Computed values

crystal  space group  method  result
tetragonal HfTiNbC₃  I4mm  HSE06  atomic volume 11 A^3/atom
tetragonal Li₅PSe  P4/mmm  RPA@r2SCAN  E_f -1.0 eV atom⁻¹